Calculated properties

TiCo2Ga5 (space group I4/mmm)
functional: DFT (r2SCAN)
remark: metallic, and in good metals electrons carry most of the heat
bulk over shear modulus: 1.75
longitudinal sound speed: 5.46 km/s
transverse sound speed: 3.11 km/s
mean sound speed: 3.46 km/s
Debye temperature: 432 K
minimum lattice thermal conductivity: 1.1 W/(m K)

C15H16O2 (space group P21)
functional: r2SCAN+rVV10
energy above hull: 179 meV/atom
cohesive energy: 4.94 eV/atom
density: 1.46 g/cm³

MgRuGe (space group P4/nmm)
functional: DFT (r2SCAN)
bulk modulus: 105 GPa

La4Pd12Cu (space group Im-3m)
functional: DFT (r2SCAN)
shear modulus: 33.1 GPa
Young's modulus: 90.9 GPa
Poisson ratio: 0.37
density: 10 g/cm³
hydrostatic bulk modulus: 121 GPa
universal anisotropy index: 0.04

TaAgZn2 (space group P4/mmm)
functional: DFT (r2SCAN)
permittivity at 633 nm (ε1): -3.3
permittivity at 633 nm (ε2): 17

Ba3Sc2ZrO9 (space group P-3m1)
functional: DFT (r2SCAN)
remark: metallic, and in good metals electrons carry most of the heat
bulk over shear modulus: 1.98
longitudinal sound speed: 6.42 km/s
transverse sound speed: 3.53 km/s
mean sound speed: 3.93 km/s
Debye temperature: 478 K
minimum lattice thermal conductivity: 1.2 W/(m K)

La2GaSi2 (space group C2/m)
functional: DFT (r2SCAN)
interband ε2 (0.5 eV): 48
interband ε2 (0.75 eV): 36
interband ε2 (1 eV): 29
interband ε2 (1.25 eV): 24
interband ε2 (1.5 eV): 19
interband ε2 (2 eV): 19

CoSb3(PO4)6 (space group P1)
functional: r2SCAN+U shifted to the HSE06 gap
refractive index at 589 nm (at 36° from b): 1.69
refractive index at 589 nm (at 62° from c): 1.70
refractive index at 589 nm (at 30° from c): 1.73

C2HK5N4 (space group P4/ncc)
functional: r2SCAN+rVV10
energy above hull: 0.0 meV/atom
cohesive energy: 4.05 eV/atom
density: 2.09 g/cm³

La2Pd3Zn5 (space group Ibam)
functional: DFT (r2SCAN)
volume: 19 Å³ per atom

Ba4Sn3MoO12 (space group I4/mmm)
functional: r2SCAN+U
magnetic moment: 0.0 μB per atom

Rb2NiAuO4 (space group Cm)
functional: r2SCAN+U
nearest neighbours (Ni–O): 1.79 Å
nearest neighbours (Au–O): 1.99 Å
nearest neighbours (Rb–O): 2.78 Å

Ca6PoSe5 (space group C2/m)
functional: hybrid DFT (HSE06)
computed least direct gap: 3.15 eV
computed band gap with spin-orbit coupling: 2.21 eV
computed least direct gap with spin-orbit coupling: 2.71 eV

LiTl2PbBr5 (space group Cmc21)
functional: r2SCAN+rVV10
mean Bader basin volume (Li): 3.9 Å³
mean Bader basin volume (Tl): 31.0 Å³
mean Bader basin volume (Pb): 25.2 Å³
mean Bader basin volume (Br): 37.9 Å³

Y2Ir4CuP3 (space group P-4m2)
functional: DFT (r2SCAN)
mean Bader basin volume (Y): 14.0 Å³
mean Bader basin volume (Ir): 19.4 Å³
mean Bader basin volume (Cu): 11.4 Å³
mean Bader basin volume (P): 14.4 Å³

Rh4Zn2GaSn (space group P4/mmm)
functional: DFT (r2SCAN)
field gradient Vzz (Rh): -0.86 ×10²¹ V/m²
field gradient's asymmetry (Rh): 0.62
field gradient Vzz (Ga): -0.22 ×10²¹ V/m²
field gradient's asymmetry (Ga): 0.00
quadrupole coupling size (Ga): 0.926 MHz
highest NQR line (Ga): 0.463 MHz

MnNi5Sb (space group P4/mmm)
functional: DFT (r2SCAN)
magnetic moment: 0.8 μB per atom

SrSnSe2 (space group P21/c)
functional: r2SCAN+rVV10 shifted to the HSE06 gap
refractive index at long wavelengths: 3.01
electronic permittivity: 9.08
refractive index at 589 nm: 3.82
birefringence at long wavelengths: 0.135
birefringence at 589 nm: 0.598
onset of direct absorption at 1 per μm: 1.58 eV

Hg3SiS2F6 (space group P-3m1)
functional: r2SCAN+rVV10 shifted to the HSE06 gap
refractive index at 589 nm (across c): 2.07
refractive index at 589 nm (along c): 1.89

CrMoO4 (space group Cmmm)
functional: r2SCAN+U
field gradient Vzz (Cr): -2.39 ×10²¹ V/m²
field gradient's asymmetry (Cr): 0.85
quadrupole coupling size (Cr): 8.66 MHz
highest NQR line (Cr): 4.82 MHz
field gradient Vzz (Mo): -3.26 ×10²¹ V/m²
field gradient's asymmetry (Mo): 0.54

Rb2NpBr4Cl2 (space group C2/m)
functional: r2SCAN+rVV10
electron mass (along b): 3.1 m_e
electron mass (along a): 8.2 m_e

orthorhombic silicon diphosphide (space group Pbam)
functional: r2SCAN+rVV10 shifted to the HSE06 gap
refractive index at 589 nm (along a): 3.33
refractive index at 589 nm (along b): 3.23
refractive index at 589 nm (along c): 3.45

BaNi4As2 (space group Cmmm)
functional: DFT (r2SCAN)
absorption of a small sphere in water (400 to 700 nm): 24 μm²/μm³
absorption of a small sphere in water (700 to 1350 nm): 5.7 μm²/μm³

La2Pt6GaB (space group I4mm)
functional: DFT (r2SCAN)
colour CIELAB (L*): 79
colour CIELAB (a*): 2
colour CIELAB (b*): 2
colour CIELAB (C*): 2